Calculated properties

At the DFT-r2SCAN level, ordered Rb₀.₅Na₀.₅NbO₃ (space group Pm) (using the KNaNb₂O₆ cell parameters) shows a mean nearest-neighbour distance of 2.043 Å and a mean distance d_avg of the 12 nearest atoms from the Rb site of 2.865 Å.
At the r²SCAN+rVV10 level, ordered GeS₀.₅SeTe₀.₅ (space group P3m1) (using the Pt₂SSe₂Te cell parameters) shows a mean nearest-neighbour distance of 2.603 Å and a mean distance d_avg of the 6 nearest atoms from the Ge site of 2.621 Å.
According to DFT-r2SCAN, Ba2LaNbO6 (space group R-3) (+1.6% biaxial strain in the (0001) plane, other dimensions held) has a mean nearest-neighbour distance of 2.209 Å, a d_min(Nb–first shell) of 2.019 Å and a longest center-to-vertex distance in the Nb coordination polyhedron of 2.019 Å.
According to DFT-PBEsol, Al2AsSb (space group P3m1) (-3.6% biaxial strain in the (10-10) plane, other dimensions held) has a mean nearest-neighbour distance of 2.458 Å, a d_min(Sb–first shell) of 2.558 Å and a longest center-to-vertex distance in the Sb coordination polyhedron of 2.593 Å.
At the DFT-r2SCAN level, Ru2CuNi (space group Pmm2) (on the lattice of Ru2PtNi) shows a mean nearest-neighbour distance of 2.584 Å and a mean distance d_avg of the 12 nearest atoms from the Cu site of 2.662 Å.
According to DFT-r2SCAN, WC-type molybdenum monophosphide (ε_biax = +3% in the (112̄0) plane, all other strains zero) has a mean nearest-neighbour distance of 2.500 Å, a d_min(P–first shell) of 2.500 Å and a longest center-to-vertex distance in the P coordination polyhedron of 2.518 Å.
At the DFT-r2SCAN level, Ga₄Al₃P₃Sb₄ (space group R3m) (strained +4.5% in shear between [0001] and [11̄00]) shows a mean nearest-neighbour distance of 2.467 Å, a d_min(Al–first shell) of 2.366 Å and a longest center-to-vertex distance in the Al coordination polyhedron of 2.672 Å.
At the DFT-PBEsol level, In2AlGaS4 (space group P1) (on the lattice of In2AlGaSe4) shows a mean nearest-neighbour distance of 2.445 Å and a mean distance d_avg of the 2 nearest atoms from the S site of 2.304 Å.
At the HSE06+D3 level, Pb₂CdI₆ (space group P3̄1m) (ε_biax = -2.25% in the (0001) plane, all other strains zero) shows a mean nearest-neighbour distance of 3.058 Å, a d_min(Pb–first shell) of 3.207 Å and a longest center-to-vertex distance in the Pb coordination polyhedron of 3.207 Å.
At the DFT-HSE06 level, tungstic oxide (space group Pm3̄m) (strained +2.25% in shear between [001] and [110]) shows a mean nearest-neighbour distance of 1.891 Å, a d_min(O–first shell) of 1.891 Å and a longest center-to-vertex distance in the O coordination polyhedron of 1.891 Å.
According to DFT-r2SCAN, Sr2CuZn (space group R3m) (on the lattice of Sr2PtZn) has a mean nearest-neighbour distance of 2.904 Å and a mean distance d_avg of the 3 nearest atoms from the Cu site of 2.549 Å.
According to DFT-r2SCAN, ordered ZnGe₀.₅Si₀.₅N₂ (space group Pm) (using the Zn₂SnSiN₄ cell parameters) has a mean nearest-neighbour distance of 1.837 Å and a mean distance d_avg of the 4 nearest atoms from the Ge site of 1.937 Å.
At the DFT-r2SCAN level, B2 NiMn (+1.6% uniaxial deformation along [110], cell otherwise fixed) shows a mean nearest-neighbour distance of 2.531 Å, a d_min(Ni–first shell) of 2.531 Å and a longest center-to-vertex distance in the Ni coordination polyhedron of 2.558 Å.
According to DFT-r2SCAN, TaRu₅ (space group Cmmm) (using the TaNi₅ cell parameters) has a mean nearest-neighbour distance of 2.490 Å and a mean distance d_avg of the 12 nearest atoms from the Ru site of 2.529 Å.
At the DFT-r2SCAN level, Ba₅AsP₇ (space group Cm) (using the Ca₅AsP₇ cell parameters) shows a mean nearest-neighbour distance of 2.438 Å and a d_avg (Ba site to first-shell neighbours) of 3.089 Å.
According to DFT-r2SCAN, MgB₂GeO₆ (space group R3̄) (ε_biax = +4.5% in the (112̄0) plane, all other strains zero) has a mean nearest-neighbour distance of 1.516 Å, a d_min(B–first shell) of 1.382 Å and a longest center-to-vertex distance in the B coordination polyhedron of 1.393 Å.
According to DFT-r2SCAN, Ca₂Pd₃Si (space group R3̄m) (ε_biax = +2% in the (112̄0) plane, all other strains zero) has a mean nearest-neighbour distance of 2.740 Å, a d_min(Ca–first shell) of 2.985 Å and a longest center-to-vertex distance in the Ca coordination polyhedron of 3.409 Å.
According to DFT-HSE06, BaInGeH (space group P3m1) (using the SrInGeH cell parameters) has a mean nearest-neighbour distance of 2.274 Å and a mean distance d_avg of the 3 nearest atoms from the Ba site of 2.602 Å.
According to DFT-r2SCAN, CdInAlSe₄ (space group I4̄) (using the MgInAlSe₄ cell parameters) has a mean nearest-neighbour distance of 2.461 Å and a mean distance d_avg of the 4 nearest atoms from the Cd site of 2.649 Å.
According to DFT-r2SCAN, ZrSi2N4 (space group R3m) (on the lattice of ZrGe2N4) has a mean nearest-neighbour distance of 1.878 Å and a d_avg (Si site to first-shell neighbours) of 1.980 Å.
According to DFT-PBEsol, AlTaO4 (space group Cmmm) (on the lattice of GaTaO4) has a mean nearest-neighbour distance of 1.980 Å and a mean distance d_avg of the 6 nearest atoms from the Al site of 1.981 Å.
According to DFT-PBEsol, AuMgBi (space group C2/m) (using the AgMgBi cell parameters) has a mean nearest-neighbour distance of 2.748 Å and a mean distance d_avg of the 10 nearest atoms from the Au site of 3.129 Å.
According to HSE06+D3, beryllium selenide (space group P4/nmm) (+1% uniaxial deformation along [100], cell otherwise fixed) has a mean nearest-neighbour distance of 2.242 Å, a d_min(Be–first shell) of 2.242 Å and a longest center-to-vertex distance in the Be coordination polyhedron of 2.251 Å.
According to DFT-r2SCAN, SrCaAl (space group P4/nmm) (using the SrCaZn cell parameters) has a mean nearest-neighbour distance of 3.263 Å and a mean distance d_avg of the 9 nearest atoms from the Al site of 3.427 Å.